Simulation summary

Q: What does PBEsol give for Si: silicon with 1 Ge and 1 P added, and 3 Si removed, in charge state −2, structure 29c8d9?
A: The energy relative to the initial configuration is -0.72 eV.